Simulation summary

With DD-RSH-CAM, we obtain for the nitrogen interstitial in orthorhombic GeAsSe [Pnna, orthorhombic] (remark: a lower state may be missing; a charge may not be stable; a further charge may be stable; this method missed its lab check) a highest thermodynamically stable charge state of 1 e.
Calculations on Br on Se's site in free-standing monolayer 1T-PtSe2 with HSE06 yield a q_max (stable charge states) of 1 e and a lower end of the range of stable charges of -1 e.
With HSE06, we obtain for the silicon interstitial in A-La2O3 (remark: a further charge may be stable; a lower state may be missing; this method missed its lab check) a highest thermodynamically stable charge state of 4 e and a lowest stable net charge of 0.00 e.
With r2SCAN+rVV10 with HSE06 band edges, we obtain for titanium substituting for molybdenum in 2H-MoS2 [P63/mmc, hexagonal] (remark: this method missed its lab check) a highest thermodynamically stable charge state of 0.00 e and a lowest stable net charge of -2 e.
Calculations on bromine substituting for oxygen in α-quartz SiO2 with HSE06 (remark: a further charge may be stable; this method missed its lab check) yield a highest thermodynamically stable charge state of 1 e and a lowest stable net charge of -1 e.
Calculations on the hydrogen interstitial in beta-Ga2O3 [C2/m, monoclinic] with r2SCAN with HSE06 band edges (remark: a lower state may be missing) yield a highest thermodynamically stable charge state of 1 e and a lowest stable net charge of 0.00 e.
Calculations on Ga on Zr's site in ZrSiO4 [I41/amd] with DD-RSH-CAM (remark: a further charge may be stable; this method missed its lab check) yield a highest thermodynamically stable charge state of 1 e.
Calculations on calcium substituting for zirconium in polar orthorhombic ZrO2 with r2SCAN with HSE06 band edges (remark: a further charge may be stable) yield a highest thermodynamically stable charge state of 0.00 e and a lowest stable net charge of -2 e.